Computed values

## a-O45.45Hf18.18Si18.18N18.18, H replacing O (HO), site-to-site average
HSE06 hybrid DFT results
remark: this method failed its lab check in oxides; a learned potential made the glass
effective Hubbard correlation energy U of the defect in the 0 charge state: -1.08 eV

## a-O57.14Al28.57Mg14.29, holes trapped by the film itself
HSE06 hybrid DFT results
remark: this method missed its lab check; a learned potential made the glass
σ[ε_vert(+1→0) − E_VBM] over sites: 0.38 eV